First-principles data

We ran rev-vdW-DF2 on Pb5Sn2S4Se3 in C2 and found that its calculated E_LUMO − E_HOMO is 0.095 eV.
When Cl substituting for S (ClS) in Zr2CS MAX phase (doped with 12.5% chlorine) is calculated with DFT-PBEsol, the density of states within about 0.4 eV of the Fermi energy is 0.247 states/eV per atom.